Computed values

* CdRbAs (P4/nmm, No. 129): r2SCAN+rVV10 net moment 0.00 μB/atom
* L10 CrPd (P4/mmm): r²SCAN net moment 0.00 μB/atom
* V₃NbO₆ (R3̄, No. 148): r2SCAN+U net moment 0.00 μB/atom
* CaSr₂P₂ (P3̄m1, No. 164): LAK net moment 0.00 μB/atom
* VNa₂KO₄ (Cmcm, No. 63): r²SCAN net moment 0.00 μB/atom
* SiPH₆I (R3m, No. 160): r2SCAN+D4 net moment 0.00 μB/atom
* CaLuAlO4 (C2): r²SCAN net moment 0.00 μB/atom
* Gd2Al (Pnma): r²SCAN net moment 5.09 μB/atom
* PuB2C2 (P4/mbm): r²SCAN net moment 0.00 μB/atom
* TaUCa₄O₉ (P3c1, No. 158): r²SCAN (remark: the magnetic order is undecided) net moment 0.07 μB/atom
* RbGe3AsS5 (P1): r2SCAN+rVV10 net moment 0.00 μB/atom
* Co9O10 (P2): r2SCAN+U net moment 0.00 μB/atom
* MoK₃F₆ (P2₁/c, No. 14): r2SCAN+U (remark: the magnetic order is undecided) net moment 0.30 μB/atom
* CrNaGe₂O₆ pyroxene: r²SCAN (remark: the magnetic order is undecided) net moment 0.30 μB/atom
* Ba2(CN2)Cl2 (C2/m): r2SCAN+rVV10 net moment 0.00 μB/atom
* SnRh₃ (Pmmn, No. 59): PBE net moment 0.00 μB/atom
* WCrF₆ (R3, No. 146): r2SCAN+U net moment 0.00 μB/atom
* TcK₂Cl₆ (P2₁/c, No. 14): r2SCAN+rVV10 net moment 0.00 μB/atom
* WMnNiO₆ (P4₂nm, No. 102): r2SCAN+U net moment 0.00 μB/atom
* PtXeF6 (P-1): r²SCAN net moment 0.25 μB/atom
* VTlF₆ (P4₂/mcm, No. 132): r²SCAN net moment 0.00 μB/atom
* Ca(HSO₄)₂·H₂O (C2, No. 5): r2SCAN+rVV10 net moment 0.00 μB/atom
* Li2MnSi (P4/nmm): r²SCAN net moment 0.00 μB/atom
* Ni₃Mn (I4/mmm, No. 139): r²SCAN net moment 1.41 μB/atom; vs lab value: Ni3Mn (Cu3Au type (L1_2), Pm-3m): saturation moment per atom 1.02 μB